Calculated properties

Q: What does r2SCAN give for GaPd4Sr2As3 [P-4m2, #115]?
A: The interband ε2 at 0.5 eV is 75, the interband ε2 at 0.75 eV is 36, the interband ε2 at 1 eV is 26, the interband ε2 at 1.25 eV is 16, the interband ε2 at 1.5 eV is 19 and the interband ε2 at 2 eV is 9.9.

Q: What does r2SCAN give for PtNiCo4 [Pmmm, #47]?
A: The interband ε2 at 0.5 eV is 104, the interband ε2 at 0.75 eV is 64, the interband ε2 at 1 eV is 46, the interband ε2 at 1.25 eV is 35, the interband ε2 at 1.5 eV is 28 and the interband ε2 at 2 eV is 21.

Task: estimate the r2SCAN result for ScHf2As3 [C2/m].
Answer: interband ε2 at 0.5 eV 44, interband ε2 at 0.75 eV 21, interband ε2 at 1 eV 15, interband ε2 at 1.25 eV 13, interband ε2 at 1.5 eV 11 and interband ε2 at 2 eV 10

Q: What does r2SCAN give for La2SiN3 [Cmce, #64]?
A: The interband ε2 at 3 eV is 2.9 and the interband ε2 at 5 eV is 6.5.

Q: What does r2SCAN give for Heusler InAu2Er?
A: The interband ε2 at 0.5 eV is 16, the interband ε2 at 0.75 eV is 47, the interband ε2 at 1 eV is 46, the interband ε2 at 1.25 eV is 38, the interband ε2 at 1.5 eV is 34 and the interband ε2 at 2 eV is 10.

Q: What does r2SCAN give for Al3Sr3Ge2 [Cmcm, #63]?
A: The interband ε2 at 3 eV is 14 and the interband ε2 at 5 eV is 5.5.

Task: estimate the r2SCAN result for BaLa5 [P4/mmm].
Answer: interband ε2 at 0.5 eV 96, interband ε2 at 0.75 eV 73, interband ε2 at 1 eV 57, interband ε2 at 1.25 eV 37, interband ε2 at 1.5 eV 27 and interband ε2 at 2 eV 18

Q: What does r2SCAN give for NiFe2MgC [P4/mmm, #123]?
A: The interband ε2 at 3 eV is 12 and the interband ε2 at 5 eV is 7.1.

Task: estimate the r2SCAN result for Ag2Sc3 [I4/mmm, #139].
Answer: interband ε2 at 0.5 eV 82, interband ε2 at 0.75 eV 36, interband ε2 at 1 eV 26, interband ε2 at 1.25 eV 15, interband ε2 at 1.5 eV 14 and interband ε2 at 2 eV 13

Task: estimate the r2SCAN result for Bi3Pd5 [Cmcm, #63].
Answer: interband ε2 at 0.5 eV 98, interband ε2 at 0.75 eV 74, interband ε2 at 1 eV 51, interband ε2 at 1.25 eV 35, interband ε2 at 1.5 eV 29 and interband ε2 at 2 eV 20

Q: What does r2SCAN give for Sr2Pt5Ag5 [Pmmm]?
A: The interband ε2 at 3 eV is 11 and the interband ε2 at 5 eV is 3.9.

Task: estimate the r2SCAN result for HT-PtTiGe [Pnma, #62].
Answer: interband ε2 at 0.5 eV 39, interband ε2 at 0.75 eV 34, interband ε2 at 1 eV 39, interband ε2 at 1.25 eV 39, interband ε2 at 1.5 eV 33 and interband ε2 at 2 eV 22

Q: What does r2SCAN give for Mn2FeGeN [P4/mmm]?
A: The interband ε2 at 0.5 eV is 45, the interband ε2 at 0.75 eV is 36, the interband ε2 at 1 eV is 37, the interband ε2 at 1.25 eV is 33, the interband ε2 at 1.5 eV is 28 and the interband ε2 at 2 eV is 19.

Q: What does r2SCAN give for Nb7Ta2Ti3 [Immm, #71]?
A: The interband ε2 at 3 eV is 17 and the interband ε2 at 5 eV is 16.

Task: estimate the r2SCAN result for Ga4Zn7Y3 [C2/m, #12].
Answer: interband ε2 at 3 eV 18 and interband ε2 at 5 eV 7.9

Task: estimate the r2SCAN result for GaMg2SrGe [I4mm, #107].
Answer: interband ε2 at 3 eV 12 and interband ε2 at 5 eV 5.4

Q: What does r2SCAN give for ZnGaSn [I4mm]?
A: The interband ε2 at 3 eV is 5.1 and the interband ε2 at 5 eV is 1.2.

Task: estimate the r2SCAN result for GaZnRhBa [R3m, #160].
Answer: interband ε2 at 3 eV 4.7 and interband ε2 at 5 eV 4.3

Task: estimate the r2SCAN result for Ga10Os3Er2 [P4/mbm, #127].
Answer: interband ε2 at 3 eV 19 and interband ε2 at 5 eV 14

Q: What does r2SCAN give for Hf4Se [I-42d, #122]?
A: The interband ε2 at 3 eV is 16 and the interband ε2 at 5 eV is 8.5.

Q: What does r2SCAN give for La2ScPt4Zn3 [P-4m2]?
A: The interband ε2 at 3 eV is 10 and the interband ε2 at 5 eV is 7.7.

Task: estimate the r2SCAN result for AgNi4La2P3 [P-4m2, #115].
Answer: interband ε2 at 3 eV 11 and interband ε2 at 5 eV 8.6

Task: estimate the r2SCAN result for MgSc2Y [P4/mmm, #123].
Answer: interband ε2 at 0.5 eV 42, interband ε2 at 0.75 eV 47, interband ε2 at 1 eV 30, interband ε2 at 1.25 eV 27, interband ε2 at 1.5 eV 21 and interband ε2 at 2 eV 17

Q: What does r2SCAN give for Cu2Zr [P6/mmm, #191]?
A: The interband ε2 at 3 eV is 12 and the interband ε2 at 5 eV is 5.6.

Task: estimate the r2SCAN result for Mo4W2TaTi2 [C2/m, #12].
Answer: interband ε2 at 0.5 eV 76, interband ε2 at 0.75 eV 49, interband ε2 at 1 eV 40, interband ε2 at 1.25 eV 36, interband ε2 at 1.5 eV 31 and interband ε2 at 2 eV 26

Q: What does r2SCAN give for AlMgSr [Pnma, #62]?
A: The interband ε2 at 0.5 eV is 44, the interband ε2 at 0.75 eV is 36, the interband ε2 at 1 eV is 28, the interband ε2 at 1.25 eV is 21, the interband ε2 at 1.5 eV is 31 and the interband ε2 at 2 eV is 16.

Task: estimate the r2SCAN result for In5Te [Cmmm, #65].
Answer: interband ε2 at 3 eV 10 and interband ε2 at 5 eV 2.5

Task: estimate the r2SCAN result for Pd2Zn3Al [C2/c].
Answer: interband ε2 at 3 eV 12 and interband ε2 at 5 eV 7.0

Task: estimate the r2SCAN result for Ca8RhAg2 [C2/m].
Answer: interband ε2 at 0.5 eV 70, interband ε2 at 0.75 eV 39, interband ε2 at 1 eV 24, interband ε2 at 1.25 eV 16, interband ε2 at 1.5 eV 12 and interband ε2 at 2 eV 8.1

Task: estimate the r2SCAN+rVV10 result for PtCa3Ba [I4mm, #107].
Answer: interband ε2 at 3 eV 3.7 and interband ε2 at 5 eV 2.9

Task: estimate the r2SCAN+rVV10 result for half-Heusler BiAuCa.
Answer: interband ε2 at 3 eV 18 and interband ε2 at 5 eV 6.4

Task: estimate the r2SCAN result for Ru5Y2B4 [Fmmm, #69].
Answer: interband ε2 at 0.5 eV 83, interband ε2 at 0.75 eV 67, interband ε2 at 1 eV 45, interband ε2 at 1.25 eV 25, interband ε2 at 1.5 eV 16 and interband ε2 at 2 eV 12